{"compound": "bare NiAl(110)", "system": "surface Ni atom (bonded to H, 6 Al and 4 Ni, and to Si of the adsorbate; level with the adsorbate-free surface's top heavy atom) beside reacted SiH3Cl (split into SiH3 (on Ni) and Cl (on Al and Ni)), coverage 1.08 per nm²", "method": "PBEsol ΔSCF on r2SCAN+rVV10 geometries", "remark": "its lab check passed, but had no case like this; other products may be lower", "Ni 2p3/2 binding energy (referenced to the Fermi level, calibrated to one measured line) [eV]": 853.08, "Ni 2p3/2 core-level shift with respect to the substrate line [eV]": 0.21}
{"compound": "clean NiSi(010) (Pnma setting, b the shortest axis)", "system": "surface Ni atom (bonded to 6 Si, and to Zn of the adsorbate; 1.4 Å below the adsorbate-free surface's top heavy atom) beside reacted ZnEt2 (split into C2H5Zn (on Ni and Si) and C2H5 (on Si)), coverage 0.44 per nm²", "method": "RPBE ΔSCF on r2SCAN+rVV10 geometries", "remark": "its lab check passed, but had no case like this; the thin slab distorts; the surface is metastable, as it has a lower form; its calibration, in a metal, may not carry over; other products may be lower", "Ni 2p3/2 binding energy (referenced to the Fermi level, calibrated to one measured line) [eV]": 853.39}